Na5Ge2Se5 in P-1
functional: r2SCAN+rVV10
density: 3.67 g/cm³
formation energy ΔEcp relative to the most competing phases: 22 meV/atom
cohesive energy of the solid: 3.24 eV per atom

rhombohedral LaBiFe2O6 (lanthanum bismuth iron oxide) in R3
functional: r2SCAN+U, for one domain at 0 K
absolute c-axis piezoelectric strain coefficient d33: 17.7 pC/N

orthorhombic ThOsSb3 (thorium osmium antimonide) in Pbcm, (1 0 0) surface plane
functional: r²SCAN
remark: perhaps lowered by a distortion
surface energy σ: 0.99 J/m2

rhombohedral Li3MgZrNb3W4O24 in R3
functional: r²SCAN
B0: 100 GPa

wurtzite-kesterite Ag2ZnSnS4
functional: HSE
computed band gap: 1.76 eV

Ti4O7 in P1, gap: own, wavelength: 589, thickness: 30
functional: r2SCAN+U with independent particles and r2SCAN+U's gap, where absorption reaches 1 per μm
remark: by direct transitions alone, 0.06 eV above the indirect gap
optical absorption edge taken at α = 1 μm⁻¹: 0.72 eV

K3Nb3O6(BO3)2 in P31m, (10-11) surface
functional: r²SCAN
remark: may be polar
surface energy σ: 1.13 J/m2

monoclinic GdSiBO5 in P21/c
functional: r²SCAN
B0: 143 GPa